Simulation summary

Within MACE-MPA-0 (machine-learned potential), In substituting for Ge (5-fold site) in ThIr2Ge2 in Cmme (1 in 12) is found to have a substitution energy of 1.58 eV.

A substitutional Au dopant in hcp aluminum in P6_3/mmc, no. 194 (on 1 of 36 sublattice sites) was studied in revTPSS (remark: doubtful: it includes the strain energy of another functional's geometry), where its substitution energy equals -0.39 eV.

A Bi-for-Te substitution in RuSeTe in P2_1/c, no. 14 (on 1 of 8 sublattice sites) was studied in MACE-MPA-0 (machine-learned potential), where its substitution energy equals 0.64 eV.

A Pb-for-In substitution in rock-salt indium arsenide in Fm-3m, no. 225 (on 1 of 16 sublattice sites) was studied in r²SCAN (remark: doubtful), where its substitution energy equals 0.12 eV.

Within MS1, a Si-for-Al substitution in Al2Mo3C in P4_132, no. 213 (on 1 of 8 sublattice sites) (remark: doubtful: it includes the strain energy of another functional's geometry) is found to have a substitution energy of 0.30 eV.

Within MACE-MPA-0 (machine-learned potential), a Ga-for-Co substitution in Al4Ni3Co in C2/m, no. 12 (on 1 of 4 sublattice sites) is found to have a substitution energy of 1.89 eV.

A N-for-C substitution (next to 5 Hf and 1 Mo) in MoHf3C4 in P-1, no. 2 (on 1 of 16 sublattice sites) was studied in r²SCAN (remark: doubtful), where its substitution energy equals -1.79 eV.

P substituting for O (5-fold site) in BaAl2O4 in P6322 (1 in 24) was studied in PBEsol, where its substitution energy equals 6.86 eV.